thermal atomic layer deposition of ruthenium on the Ru(10-11) surface using Ru(acac)2(CO)2 followed by O3 and then H2, doses: 10 Pa for 2 s then 100 Pa for 10 s then 100 Pa for 10 s, with 5 s purges, acac: acetylacetonate; a mean-field microkinetic model on optB88-vdW//rev-vdW-DF2 (worse than guessing on published processes) (remark: this model missed its lab check; the precursor already loosens a ligand as it lands; the model has no sink for the precursor's carbon, so any that stays limits growth; saturation is unsure, as dense layers rebuild the surface); T_low of the atomic layer deposition window, scanned from 50 to 400 °C: 50 °C
thermal ALD of Rh on Rh(100) from Rh(hfac)(CO)2, then O3, then H2, doses: 10 Pa for 2 s then 100 Pa for 10 s then 100 Pa for 10 s, with 5 s purges, hfac: hexafluoroacetylacetonate; a mean-field microkinetic model on RPBE//rev-vdW-DF2 (worse than guessing on published processes) (remark: this model missed its lab check; the model has no sink for the precursor's carbon, so any that stays limits growth; saturation is unsure, as dense layers rebuild the surface); T_low of the atomic layer deposition window, scanned from 50 to 400 °C: 125 °C